{"formula": "low-density amorphous InGaZnO₄ (5.24 g/cm³)", "case": "Ga atom (bonded to 4 O; 3.79 Å from the defect) at an O vacancy (charge 0; the missing O was bonded to 1 In, 1 Ga and 1 Zn; nearest metals Ga at 1.4 Å, Zn at 1.8 Å, In at 2.2 Å, Zn at 3.0 Å and In at 3.5 Å)", "xc": "LAK on r2SCAN geometries", "remark": "such values missed their lab check; a learned potential made the glass", "NQCC C_Q for Ga-71 [MHz]": 12.8}